Q: What does DFT-PBEsol give for ordered Mg0.25Cd0.5Zn0.25S (space group No. 160)?
A: The elastic constant C13 is 44.56 GPa, the elastic constant C33 is 109.2 GPa, the elastic constant C44 is 16.74 GPa, the Poisson's ratio (Hill average) is 0.358, the longitudinal speed of sound in a polycrystal is 4.710 km/s and the transverse speed of sound in a polycrystal is 2.217 km/s.